Simulation summary

Tc$_3$Mn (#221) by r²SCAN -> theoretical density 10.44 g/cm3, E$_{coh}$ per atom 5.44 eV per atom, DOS at the Fermi level 0.726 per eV per atom
Hg$_3$GeF$_6$ (#166) by r²SCAN -> E$_f$ -1.9 eV per atom
SrRh$_2$P$_2$ (#139), non-spin-polarized by r²SCAN -> theoretical density 6.39 g/cm3, E$_{coh}$ per atom 4.94 eV per atom, DOS at the Fermi level 0.577 per eV per atom
SrIrSi$_3$ (#107) by PBEsol -> electron-phonon resistivity at 300 K 25 μΩ·cm
KZr$_3$C$_2$O$_2$ (#166) by r²SCAN -> r2SCAN resistivity of a square wire of width 8 nm at 300 K 27.3 μΩ·cm
K$_2$TeOF$_4$ (#63) by r²SCAN -> ε$_{inf}$ 2.36
MgGeI$_4$ (#11) by r2SCAN+rVV10 -> E$_f$ -0.8 eV per atom
ThGeSiN4 (I-4) by r²SCAN -> E$_f$ -1.0 eV per atom